Compound, Symmetry, Functional, Result
Sr3TeSe2, "P-3m1, #164", HSE06 hybrid DFT, calculated direct gap E_g^dir 3.17 eV; calculated electronic band gap E_g with SOC included 2.27 eV; calculated lowest direct energy gap with spin–orbit effects 3.06 eV
rhombohedral Li3Fe2(PO4)3, -, HSE06 hybrid DFT, calculated direct gap E_g^dir 3.85 eV
TaTe2Br2, C2/m, HSE06 hybrid DFT, calculated direct gap E_g^dir 0.64 eV; calculated electronic band gap E_g with SOC included 0.48 eV; calculated lowest direct energy gap with spin–orbit effects 0.67 eV
Hg2BrF3, C2/m, HSE06 hybrid DFT, calculated direct gap E_g^dir 2.60 eV; calculated electronic band gap E_g with SOC included 2.37 eV; calculated lowest direct energy gap with spin–orbit effects 2.52 eV
Li2Nb4O11, "C2/m, #12", HSE06 hybrid DFT, calculated direct gap E_g^dir 4.19 eV; calculated electronic band gap E_g with SOC included 4.19 eV
Ca3ThZr2N6, "C2/m, #12", HSE06 hybrid DFT, calculated direct gap E_g^dir 1.94 eV; calculated electronic band gap E_g with SOC included 1.75 eV; calculated lowest direct energy gap with spin–orbit effects 1.82 eV
PdP3O9, "P-1, #2", HSE06 hybrid DFT, calculated direct gap E_g^dir 2.65 eV
CsRbGa2H8, "R-3m, #166", HSE06 hybrid DFT, calculated direct gap E_g^dir 5.96 eV; calculated electronic band gap E_g with SOC included 5.65 eV
Ba3Pu2O5S2, I4/mmm, HSE06 hybrid DFT, calculated direct gap E_g^dir 3.15 eV
Ce4B4At5, "C2/m, #12", r²SCAN+rVV10, calculated direct gap E_g^dir 0.20 eV
LuY15O24, "C2, #5", HSE06 hybrid DFT, calculated direct gap E_g^dir 5.66 eV; calculated electronic band gap E_g with SOC included 5.61 eV; calculated lowest direct energy gap with spin–orbit effects 5.64 eV
Ra2CuV2F12, "P1, #1", HSE06 hybrid DFT, calculated direct gap E_g^dir 3.36 eV; calculated electronic band gap E_g with SOC included 3.36 eV